DFT results

1. Sr3V0.5Ti1.5O7 (I4/mmm), random solid solution: r2SCAN+U ΔH_mix -3.1 meV/atom, regular-solution interaction parameter -0.100 eV per shared site, ρ 5.08 g/cm³, volume in excess of the Vegard's law prediction 0.0 %
2. CaxSr1−xSnO3 (x = 0.75) (Pnma), random solid solution: DFT-r2SCAN ΔH_mix 8.0 meV/atom, regular-solution interaction parameter 0.213 eV per shared site, ρ 5.76 g/cm³, volume in excess of the Vegard's law prediction 0.2 %
3. PbxSn1−xO (x = 0.5) (P4/nmm), random solid solution: r2SCAN+rVV10 ΔH_mix -13.9 meV/atom, regular-solution interaction parameter -0.111 eV per shared site, ρ 7.99 g/cm³, volume in excess of the Vegard's law prediction 0.8 %
4. ZrxHf1−xCuSi2 (x = 0.75) (P4/nmm), random solid solution: DFT-r2SCAN ΔH_mix 0.2 meV/atom, regular-solution interaction parameter 0.005 eV per shared site, ρ 6.29 g/cm³, volume in excess of the Vegard's law prediction -0.1 %